At the r²SCAN level, Ta solute occupying a host-atom site in the Σ5 (210)/[001] symmetric tilt GB of fcc Cu (one Ta atom per 0.14 nm² of GB area, tension normal to the GB at 0 K, lateral lattice parameters fixed, 30-site bicrystal, minimum width 3.6 Å, GB spacing 12 Å, strain relative to the length of the clean bicrystal) shows a distance between the Cu-Cu neighbours that the load stretches most (at 0% strain) of 2.53 Å and a radius of the largest void, to the nearest nucleus (at 0% strain) of 2.1 Å.

At the r2SCAN+rVV10 level, one Kr atom in amorphous InGaZnO4 (at one cell's bottleneck, centred 0.84 Å from the nearest atom of the undisturbed glass, closest contact Kr to Zn 2.53 Å, at the transition state) (remark: a learned potential made the glass; bonds of the glass change; the gas only turns or shifts at the saddle; one of the path's saddles is unconfirmed, so the barrier may be too low; a lower path may be missing) shows a harmonic wavenumber of the guest with the glass held still (highest mode) of 200 cm-1 and a harmonic wavenumber of the guest with the glass held still (2nd highest mode) of 140 cm-1.

According to HSE06 on r2SCAN geometries, B on an interstitial site at the Shockley partial with a 30° angle between Burgers vector and dislocation line in carbon (C) [No. 227] (Burgers vector 1/6⟨112⟩, line along ⟨110⟩, glide plane (111), core structure: glide set, with its core atoms paired along the line, one defect per 10.1 Å of line) (remark: not checked against measurements) has a transition level above the bulk valence band (0/-1, in the bulk) of 2.49 eV and a transition level above the bulk valence band (-1/-2, in the bulk) of 5.09 eV.

At the r²SCAN level, the (H_i–In_Hf) defect complex in monoclinic hafnia [No. 14] (total spin moment of 0 μB in the 0 charge state and 1 μB in the -1 charge state) (remark: one charge is never the lowest (negative U); one charge would lose its carrier to a band; such values missed their lab check) shows a relaxation energy (charge 0, from the geometry of charge -1) of 0.82 eV, a Huang Rhys factor (charge 0, from the geometry of charge -1) of 20, an effective phonon energy (charge 0, along the 0/-1 configuration coordinate) of 33 meV and an effective phonon energy (charge -1, along the 0/-1 configuration coordinate) of 23 meV.

At the PBEsol level, polar Pca2₁ HfO2 containing Y on 12.5% of cation sites together with compensating O-site vacancies on 3.12% of O sites (Hf28Y4O62 SQS (one configuration), (001) film strained biaxially by 0%, collective polarization reversal, o-t-o path) (remark: the same calculation in r2SCAN+rVV10 missed its lab check; the tetragonal structure is distorted; real films switch at far lower fields) shows an intrinsic coercive field from the path's steepest slope (forward) of 10.1 MV/cm and an intrinsic coercive field from the path's steepest slope (backward) of 8.7 MV/cm.

According to RPBE//rev-vdW-DF2, Ir(C2H4)2* dissociation into Ir(C2H4)* and C2H4* on Ir(100) (remark: a bond is so stretched that an adsorbate may be little more than its pieces) has an activation barrier from the adsorbed reactant of 0.20 eV.

According to r2SCAN with HSE06 band edges + a polaron self-interaction correction, Bi on P's site in zinc-blende AlP [F-43m] has a zero phonon line (electron capture at charge +1) of 1.84 eV, a relaxation energy (electron capture at charge +1) of 0.29 eV, a mean phonon energy (electron capture at charge +1) of 43 meV, a lower bound on the Huang Rhys factor (electron capture at charge +1) of 6.7, a classical barrier to nonradiative capture (electron capture at charge +1) of 2.09 eV and an emission width at 300 K (electron capture at charge +1) of 0.32 eV.

According to PBEsol ΔSCF on r2SCAN+rVV10 geometries, a C atom (bonded to H, 2 C and Hf, and to Mo of the surface) of intact adsorbed Hf(MeCp)2Me(OMe) on uncovered (110) face of molybdenum (surface concentration Γ = 0.65 nm⁻²) (remark: its lab check passed, but had no case like this; partly dissociated, with a bond stretched by over 18%; at best metastable, as a reacted form is lower) has a core-level C 1s binding energy (from the Fermi level, calibrated to one measured line) of 284.82 eV.

According to transition-state theory on RPBE//r2SCAN+rVV10, the etch step (*Ge)3GeF + HCl(g) → (*Ge)2GeClF + *GeH (HCl breaking the Ge-Ge back bond) on (111) surface of germanium with one F atop every top-layer Ge atom (surface unit cell of 1.25 nm²) (remark: r2SCAN+rVV10 missed its lab check on barriers) has a log10 of the rate of crossing the barrier in s⁻¹ (from the gas at 1 Torr, per free site, 25 °C) of -29.7, a log10 of the rate of crossing the barrier in s⁻¹ (from the gas at 1 Torr, per free site, 250 °C) of -15.8 and a log10 of the rate of crossing the barrier in s⁻¹ (from the gas at 1 Torr, per free site, 600 °C) of -8.3.

At the ωB97M-V/SMD//B3LYP-D4 level, the second transition state in the aqueous cleavage of the Si-C bond of Si(OH)2F-CH3 (a cluster model of a low-k organosilicate) by OH⁻ with N(CH3)4⁺ (3 further explicit waters, etchant at 1 mol/L, its parts already together, associative path; at this point: Si-C breaks and H transfer) shows a Si-C Wiberg bond order (bond to the leaving group) of 0.21, an intrinsic atomic orbital charge on the central Si of 1.93 e and an intrinsic atomic orbital charge on the leaving C of -1.00 e.

According to rev-vdW-DF2, an ordered monolayer of the sulfonic acid C10H5F17O3S (R-SO3H → RSO3* + H*, R = 1H,1H,2H,2H-perfluorodecyl, H* on a surface anion) on adsorbate-free AlN(10-10) (areal density 2.16 nm⁻², 1-molecule supercell) (remark: this kind of calculation missed its lab check; such tilts were far too large) has a tilt of the tails from the surface normal of 54 degrees.

At the r²SCAN level, an O atom (bonded to 3 In and 1 Ga; 2.41 Å from the defect) at an O vacancy (charge +2; the missing O was bonded to 3 In and 1 Ga; nearest metals Ga at 2.0 Å, In at 2.3 Å, In at 2.7 Å, In at 2.8 Å and In at 3.1 Å) in amorphous In-Ga oxide (In:Ga = 3:1) (remark: not checked against measurements; a learned potential made the glass; without the cell's charged background, about 0.2 eV higher per unit of positive charge; with the core hole its sign may differ) shows an initial-state O 1s binding-energy shift (relative to its element's mean in the defect-free film) of 0.58 eV and an initial-state O 1s binding-energy shift (relative to the same atom without the defect) of 0.46 eV.

At the PBE0-D3(BJ)/SMD//B3LYP-D4 level, the aqueous cleavage of the Ge-O bond of Ge(OGeH3)2(OH)-OGeH3 (a cluster model of GeO2) by H2O2 (keeping its O-O bond) (3 further explicit waters, etchant at 1 mol/L, associative path) (remark: this method missed its lab check) shows a Gibbs energy of the reactant complex relative to the separated reactants (25 °C) of 13.9 kJ/mol, a Gibbs energy of the first intermediate relative to the separated reactants (adduct, 25 °C) of 63.6 kJ/mol, a Gibbs energy of the second intermediate relative to the separated reactants (adduct, 25 °C) of 44.9 kJ/mol, a Gibbs energy of the third transition state relative to the separated reactants (Ge-O breaks, 25 °C) of 51.4 kJ/mol and a Gibbs energy of the product complex relative to the separated reactants (25 °C) of 33.9 kJ/mol.

At the HSE06 level, interstitial Mn in zinc-blende SiGe [F-43m] (an ordered alloy, charge 0, spin 3/2, about C3v symmetry, nucleus: Si with 4 Ge at 2.40 Å, 9.91 Å from the atom with the most spin, mean of 3 alike) (remark: the ground state is unsure; the isotropic part lacks core polarization) shows an isotropic ²⁹Si hyperfine coupling a of 3.64 MHz and an axial ²⁹Si hyperfine coupling b (A∥ = a + 2b) of 0.09 MHz.

At the r²SCAN level, extra O atom at an interstitial site near the amorphous HfO2/amorphous Al2O3 interface (0.1 Å from interface 2 inside amorphous Al2O3, coordinated by 1 Al + 2 Hf + 1 O in the 0 charge state and by 1 Al + 2 Hf in the -2 state) (remark: one site in one model; a metastable level in HSE06; not converged with the cell's size; the same calculation in HSE06 missed its lab check) shows a transition level above valence band of amorphous HfO2 (0/-1) of 0.98 eV and a transition level above valence band of amorphous HfO2 (-1/-2) of 0.83 eV.

At the ωB97X-D3(BJ) level, the protonolysis reaction RuF5 + (CH3)2NNH2 → Ru(CH3N(CH3)NH)F4 + HF in the gas phase shows a Ru-F distance (reacting bond in the first reactant) of 1.83 Å, a Ru-F Mayer bond order (reacting bond in the first reactant) of 0.89, a Hirshfeld charge on the Ru in the first reactant of 1.02 e, a H-N distance (reacting bond in the second reactant) of 1.01 Å and a H-N Mayer bond order (reacting bond in the second reactant) of 0.99.

At the RPBE-D3//r2SCAN+rVV10 level, BCl3 on the Si(100)-(2×1):Br surface, one Br on every dimer atom (molecularly adsorbed at 0.85 per nm²) (remark: not checked against measurements) shows an adsorption energy (negative if bound) of -0.24 eV.

At the r2SCAN+rVV10 level, the band of the bend of OH bonded to two Al and Hf (mixed with the bend of OH bonded to two Al; the lower in wavenumber of 2 such; 2 modes per cell) at the reacting site before the step O-H* + (O)2HfCl2* → (O)3HfCl* + HCl (earlier: HfCl4 binds at O-H and loses Cl as HCl, then the grafted group loses Cl as HCl to another O-H) on hydroxylated α-Al2O3(0001), with 15.3 bridging OH per nm² (1.4 nm² cell) (remark: such values missed their lab check in r2SCAN+rVV10) shows a harmonic wavenumber (intensity-weighted mean) of 749 cm-1.

At the PBEsol level, a Ti_i center in zinc-blende indium(III) phosphide (lowest-energy state along the hop path) (remark: the same calculation in r2SCAN missed its lab check) shows a relaxation volume (charge +4, Fermi level at the valence band top) of 28.8 Å³ and a relaxation volume (charge +4, Fermi level at the conduction band bottom) of 80.2 Å³.

At the optB88-vdW//rev-vdW-DF2 level, HCHO* → HCO* + H* on the Al-terminated NiAl(100) surface (remark: not checked against measurements) shows a reaction energy (each species adsorbed separately) of -0.35 eV.

According to r²SCAN, rhodium aluminide (RhAl) [No. 221] (pure shear stress on the (110) plane in the [001] direction) (remark: past the first instability in r2SCAN) has a strain energy (at 21% shear strain) of 179.3 meV/atom, a strain energy (at 24.5% shear strain) of 228.6 meV/atom, a strain energy (at 28% shear strain) of 278.8 meV/atom, a strain energy (at 31.5% shear strain) of 328.5 meV/atom and a strain energy (at 35% shear strain) of 376.9 meV/atom.

According to HSE06//r2SCAN+rVV10, the reaction O(surface) + Cl2(g) → 2 Cl(surface) + 1/2 O2(g) on initially bare hexagonal La2O3(0001), after replacing 5.8 O per nm² by 2 Cl each (1.20 nm² cell) (remark: not checked against measurements; a rebuilt layer, which a real surface needn't reach) has a mean reaction energy (from zero up to this coverage) of -2.24 eV.

At the rev-vdW-DF2 level, CH3NCH2 adsorbed on Si-terminated MnP-type RhSi(011) (axes b < a < c) precovered with 12.6 Si per nm² (1.58 nm² cell) (remark: the surface itself rearranges; the search may have missed a lower arrangement of the layer) shows a net Bader charge on the adsorbate of -1.51 e, a work function change on adsorption of -0.29 eV and a highest harmonic wavenumber of the adsorbate of 3014 cm-1.

According to r²SCAN, an O atom (neighbours Ga at 1.86 Å (which has 4 O), Zn at 2.07 Å (5 O), Zn at 2.09 Å (4 O), In at 2.25 Å (5 O)) in In-Ga-Zn oxide (amorphous, 1:1:4 metal atomic ratio) (pristine, quenched model 5) (remark: not checked against measurements; a learned potential made the glass) has an initial-state O 1s binding-energy shift (relative to its element's mean in the defect-free film) of 0.05 eV.